Simulation summary

* N on O's site near the interface of amorphous HfO2 on amorphous InGa3Zn2O8, 0.6 Å into the amorphous InGa3Zn2O8 from interface 1, at a site bonded to 1 Ga + 1 Hf + 1 Zn: HISS (remark: one site in one model; a metastable level in HSE06; the glass itself may hold the carrier; the same calculation in HSE06 missed its lab check) (0/-1) charge transition level above the VBM of amorphous InGa3Zn2O8 3.11 eV